NaSrSb (space group P63/mmc, No. 194), +1% axial strain in the [1-100] direction / r²SCAN / energy relative to the unstrained cell: 0.159 meV/atom / uniaxial stress, positive in tension: 0.165 GPa
Ba2SrTlO (space group P4/mmm, No. 123) / HSE / density of states within about 0.2 eV of the Fermi level: 0.488 states/eV per atom / shear modulus (Hill average): 21.09 GPa / Young's modulus (Hill average): 52.25 GPa / elastic constant C11: 53.85 GPa / elastic constant C12: 10.40 GPa / elastic constant C13: 29.79 GPa
Pd6Mg2B (space group Fm-3m) / HSE / calculated band gap: 0.0 eV
Ti6CrMn5 (space group Cmmm, No. 65) / GGA-PBEsol / bulk modulus: 171 GPa
Sr9Cd4Bi9 (space group Pbam, No. 55), (010) biaxial strain, ε = -1% / MACE-MPA-0 (machine-learned potential) / volume: 35 Å³/atom
BaGa6 (space group Cmcm, No. 63) / HSE / density of states within about 0.4 eV of the Fermi level: 0.281 states/eV per atom
MgCu2O3 (space group Pmmn), -0.5% uniaxial strain along [100] / optPBE-vdW / energy relative to the unstrained cell: 0.246 meV/atom / uniaxial stress, positive in tension: -1.229 GPa
ZrTiNi2Si2 (space group P-4m2, No. 115), in the ZrTiPt2Si2 lattice / WC / hole mass (harmonic mean over directions): 0.802 m_e
BaIrPb (space group P4/nmm, No. 129) / PET-MAD-S 1.6 (machine-learned potential) (remark: without LO-TO splitting) / highest zone-center phonon frequency: 136 cm-1
Mg3CrO6 (space group R3, No. 146) / TASK / hole mass (harmonic mean over directions): 1.790 m_e
La3NdTe4Cl4 (space group Pmm2) / B3PW91 / largest spin moment on one atom: 2.890 μB
ScInSe3 (space group P21/m, No. 11) / DFT-LDA / mean electron effective mass: 0.62 m_e
Hf2VPt (space group P4/mmm, No. 123) / r²SCAN / formation energy: -0.5 eV/atom
Ru5Ni3 (space group Im-3m, No. 229) / GGA-PBEsol (remark: without LO-TO splitting) / highest zone-center phonon frequency: 257 cm-1
Be2Cd3SSe4 (space group I-4m2, No. 119), (001) biaxial strain, ε = +3% / GW (G0W0@PBEsol) / calculated smallest direct gap: 1.911 eV
Y2HfTiZn12 (space group P-6m2, No. 187) / MACE-MPA-0 (machine-learned potential) / formation energy: -0.2 eV/atom
TiAu4 (space group Pnma, No. 62) / r²SCAN / volume: 17 Å³/atom
CdAlSbTe (space group R3m, No. 160) / DFT-LDA / elastic constant C33: 98.65 GPa / elastic constant C44: 20.17 GPa / Poisson's ratio (Hill average): 0.315 / longitudinal speed of sound in a polycrystal: 3.967 km/s / transverse speed of sound in a polycrystal: 2.061 km/s / elastic Debye temperature: 220.0 K
YZnSn2 (space group P4/nmm, No. 129) / r²SCAN-L / density of states within about 0.2 eV of the Fermi level: 0.403 states/eV per atom
Ni7Cu2 (space group P-31m, No. 162) / DFT-LDA / net magnetic moment: 0.4 μB/atom
ordered Sn0.5Si6.5Pb (space group P-42m, No. 111), (001) biaxial strain, ε_∥ = +2.4%, ε_⊥ = 0 / SG4 / energy relative to the unstrained cell: 13.76 meV/atom / mean in-plane stress, positive in tension: 3.880 GPa
TmMn2Ge2 (space group I4/mmm, No. 139), (110) biaxial strain, ε = -3% / PBEsol+DMFT / largest lasting moment of a d shell in the paramagnet: 1.994 μB / largest instantaneous moment of a d shell: 2.645 μB
Y3Tl (space group Pm-3m, No. 221), (111) biaxial strain, ε = -1.5% / HSE / lowest optical phonon at the zone centre (negative if imaginary): 78.10 cm⁻¹
K2I3BrF2 (space group I4mm, No. 107) / HISS / volume: 32 Å³/atom